When an O atom (bonded to 3 Ga; 2.50 Å from the defect) at interstitial H (charge +1; as a hydroxyl; nearest metals Ga at 2.4 Å, Ga at 2.5 Å, Ga at 2.8 Å, Ga at 3.3 Å and Ga at 3.3 Å) in non-crystalline Ga2O3 is calculated with DFT (r2SCAN) (remark: such values missed their lab check; a learned potential made the glass; includes a lasting rearrangement of the glass), the C_Q(¹⁷O) is 5.80 MHz and the quadrupolar asymmetry is 0.31.
We ran optB88-vdW//r2SCAN+rVV10 on the reaction O-H* + Hf(NMe2)4 → O-Hf(NMe2)3* + HNMe2 (Hf(NMe2)4 = tetrakis(dimethylamido)hafnium) at a full inhibitor layer of (dimethylamino)trimethylsilane (bound by SiMe3(NMe2) + H* → SiC3H9* + C2H7N; 3.4 per nm²) on amorphous InGaZnO4 with 6.9 OH/nm² (1.16 nm² cell) (remark: not checked against measurements; a surface atom is drawn up, over an unknown barrier; an unconfirmed saddle; one patch of a glass that a learned potential made; the slab has a lower form) and found that its ΔETS (vs. separated reactants) is 1.75 eV, its reaction barrier from the adsorbed state is 2.62 eV and its inhibitor-induced shift in transition-state energy (inhibited minus uninhibited surface, each at its best site) is 3.75 eV.
When an unsupported 4-cation-layer (110) slab cleaved from ferroelectric o-HfO2 (Pca21) (polar axis c, bare) is calculated with HSE06 on r2SCAN+rVV10 geometries (remark: not checked against measurements), the surface energy γ (mean of both faces) is 1.58 J m-2, the relative energy ΔE referenced to monoclinic P21/c bulk is 974.1 meV per cation, the relative energy of the parent bulk polymorph, referenced to bulk monoclinic P21/c is 72.4 meV per cation and the magnitude of the vacuum potential step across the slab is 0.00 eV.
When wurtzite Al0.83Sc0.17N with 16.7% Y on the cation sublattice (stress-free, one quasi-random Al32Sc8Y8N48 cell) is calculated with DFT-LDA (remark: the same calculation in r2SCAN+rVV10 missed its lab check), the high-frequency dielectric constant perpendicular to the c axis is 5.51 and the ε∞,∥ is 5.68.
We ran r2SCAN on r2SCAN+rVV10 geometries on a surface O atom (bonded to Si, and to C of the adsorbate; 2.1 Å below the adsorbate-free surface's top heavy atom) beside reacted butanal (inserted into a surface Si-O bond) on amorphous SiO2 with 4.1 F per nm² (coverage 0.69 per nm²) (remark: one small patch, and a learned potential made the glass; the surface is metastable, as it has a lower form; other products may be lower) and found that its ground-state Bader charge of O is -1.41 e and its final-state Bader charge of O, including the core-hole charge is -0.79 e.
When the elementary step CH3* + * → CH2* + H* on Ru(10-15) is calculated with rev-vdW-DF2 (remark: not checked against measurements), the ΔrE for separately adsorbed species is -0.12 eV.
When the reaction Ru(tmm)(CO)3 → Ru(tmm)(CO)2* + CO (Ru(tmm)(CO)3 = tricarbonyl(trimethylenemethane)ruthenium) at a full inhibitor layer of CF3COOH (bound by CF3COOH + NH2* → C2O2F3* + NH3; 3.4 per nm²), less one molecule per cell, on amorphous Si3N4 with 4.3×10¹⁴ cm⁻² NH2 and 4.3×10¹⁴ cm⁻² NH (1.16 nm² cell) is calculated with ωB97M-V//r2SCAN+rVV10 (remark: not checked against measurements; its edge-sharing tetrahedra may be unusually reactive; one patch of a glass that a learned potential made; the slab has a lower form), the reaction energy with the products still adsorbed, referenced to the separated reactants is 0.26 eV and the energy of the separated products relative to the separated reactants is 0.41 eV.
When the reaction BCl3(g) + H* → BCl2* + HCl(g) (exchange with a surface group; the two bonds swap partners) at a surface Si atom on Si(001)-(2×1):H (2.36 nm² cell) is calculated with transition-state theory on HSE06-D3(BJ)//r2SCAN+rVV10 (remark: not checked against measurements), the log10(rate/s⁻¹) per free site from the gas at 1 Torr, 400 °C is -6.2, the log10(rate/s⁻¹) per free site from the gas at 1 Torr, 600 °C is -4.2, the log10(rate/s⁻¹) per free site from the gas at 1 Torr, 800 °C is -2.9, the log10(rate/s⁻¹) per free site from the gas at 1 Torr, 1000 °C is -2.0, the log10 k (s⁻¹) for barrier crossing from the adsorbed state, 400 °C is 1.9 and the log10 k (s⁻¹) for barrier crossing from the adsorbed state, 600 °C is 4.3.
We ran rev-vdW-DF2 on inward diffusion of N at the stepped Ir(211) surface (1.4 N atoms/nm², from its most stable site on the surface to that up to 2.15 Å deep) and found that its effective barrier for the overall process, ZPE not included is 2.39 eV, its ΔZPE‡ is -0.01 eV and its pre-exponential factor k0 of the rate coefficient at 300 °C is 4.6e+12 s⁻¹.
We ran PBE0-D3(BJ)//ωB97X-D3(BJ) on the electron-induced dipolar dissociation of gaseous CoOF into O⁻ and CoF⁺ (remark: not checked against measurements) and found that its 0 K thermochemical threshold energy is 11.65 eV.
We ran r2SCAN+rVV10 on the reaction MoO2Cl2 → MoO2Cl* + Cl* at a full inhibitor layer of acetylacetone (enol) (bound by Hacac → C5H7O2* + ½ H2; 3.3 per nm²) on bare Mo(110) (1.54 nm² cell) (remark: not checked against measurements) and found that its reaction energy with the products still adsorbed, referenced to the separated reactants is 0.32 eV.
When a native carbon interstitial (C_i) in 4H-silicon carbide (space group P63mc) (4H polytype, charge +1, spin 1/2, about C1 symmetry, nucleus: C with 1 C at 1.31 Å and 2 Si at 1.82 to 1.83 Å, part of the defect and with the most spin) is calculated with PBEsol on HSE06 geometries, the isotropic ¹³C hyperfine coupling constant is 19.1 MHz, the ¹³C anisotropic hyperfine parameter b (A∥ = a + 2b) is 38.9 MHz and the Voronoi atomic spin population ρ is 0.377 electrons.
When [Al(CH3CH(CH2)CH3)3Cl] adsorbed on the Al3Sc(111) slab with both Al and Sc in its terminating layer is calculated with optB88-vdW//rev-vdW-DF2 (remark: the same calculation in rev-vdW-DF2 missed its lab check), the energy of formation from Al(s), CH4(g), HCl(g) and H2(g) is 4.38 eV.
When the pre-reaction complex for the gas-phase abstraction reaction RhCl3 + CH3 → RhCl2 + CH3Cl (doublet) is calculated with ωB97X-D3(BJ), the length of the additional Rh-C bond between the two reactants is 1.99 angstrom, the Mayer bond index of the additional Rh–C bond joining the two reactants is 1.04, the Hirshfeld group charge Q of the atoms originating from the first reactant is -0.04 e and the net unpaired spin population on the atoms from the first reactant is 1.02.
When the boron–tin complex (B_Ge–Sn_Ge) in Ge (germanium) (at the measured lattice, charge -1, atom: B with 3 Ge at 2.12 Å and 1 Sn at 2.30 Å, part of the defect) is calculated with DFT (r2SCAN), the ground-state Bader charge of B is -0.39 e.
When a bilayer of α-In2Se3-type Ga2Se3 (fourfold side down) on α-In2Se3-type Ga2Se3 (fourfold side up) with its upper layer shifted 7/12 of the cell's long diagonal from AcBbA AcCbA stacking (sites lettered from the bottom, anions in capitals, AcBbA BaAcB is at 1/3) is calculated with r2SCAN+rVV10 (remark: not checked against measurements), the energy relative to AcBbA BaAcB stacking is 7.83 meV per unit cell and the vertical distance between the nearest atomic planes of adjacent layers is 3.357 angstrom.